DFT results

CaGd2Al4SiO12 (space group I41/acd, No. 142) by HSE06 => computed band gap Eg 6.39 eV
MgNi28In8Ga3N8 (space group Pm, No. 6) by revTPSS => computed band gap Eg 0.00 eV
Th3ZrNi4Sn4 (space group P-43m) by r²SCAN+rVV10 => computed band gap Eg 0.22 eV
ordered Rb0.5K0.5F (space group P63/mmc, No. 194) by DD-r²SCANH with spin-orbit coupling => computed band gap Eg 11.51 eV
Ag2CuNbTe4 (space group P-42m) by HSE06 => computed band gap Eg 1.49 eV
Pb2BeSi2O7 (space group P42/mnm, No. 136) by HSE06 => computed band gap Eg 4.70 eV
NiMoN2 (space group P-6m2, No. 187) by r²SCAN => computed band gap Eg 0.00 eV
MgScReN4 (space group Pnma, No. 62) by r²SCAN => computed band gap Eg 2.40 eV
beta-HfB2O5 by PBE0 => computed band gap Eg 7.06 eV
Ba3AlO3NHF (space group P212121, No. 19) by HSE06 => computed band gap Eg 4.94 eV
CaAl2O4 (space group Pmmn) by HSE06 => computed band gap Eg 6.42 eV
calcium thiosilicate (space group P21, No. 4) by HSE06 => computed band gap Eg 3.95 eV